Task: estimate the r2SCAN+rVV10 result for HNMe2 adsorbed on AlN(10-10), with one NH2 on each top Al and one H on each top N (associative (non-dissociative) adsorption at 1.08 nm⁻²).
Answer: shortest hydrogen bond (N-H···N, from the adsorbate's H to the acceptor) 2.15 Å

Q: What does r2SCAN+rVV10 give for HBr adsorbed on an amorphous Si₃N₄ surface carrying 4.3 F and 4.3 NH per nm² (associative (non-dissociative) adsorption at 0.86 nm⁻²) (remark: one small patch, and a learned potential made the glass; the surface is metastable, as it has a lower form; at best metastable, as a reacted form is lower in r2SCAN+rVV10)?
A: The shortest hydrogen bond (Br-H···N, from the adsorbate's H to the acceptor) is 1.79 Å and the largest change in Br-H bond length on adsorption is 0.063 Å.

Q: What does r2SCAN+rVV10 give for hexafluoroacetylacetone (enol) adsorbed on Si(100)-(2×1), with one NH2 and one H on each dimer, and every NH2 on the same side of the row (associative (non-dissociative) adsorption at 0.85 nm⁻²) (remark: at best metastable, as a reacted form is lower in r2SCAN+rVV10)?
A: The shortest hydrogen bond (N-H···O, from the surface's H to the acceptor) is 2.15 Å and the largest change in C-F bond length on adsorption is 0.010 Å.

Task: estimate the r2SCAN+rVV10 result for pyridine adsorbed on GaAs(110), with one OH on each top Ga and one H on each top As (associative (non-dissociative) adsorption at 0.74 nm⁻²) (remark: the surface is metastable, as it has a lower form).
Answer: shortest hydrogen bond (O-H···N, from the surface's H to the acceptor) 1.94 Å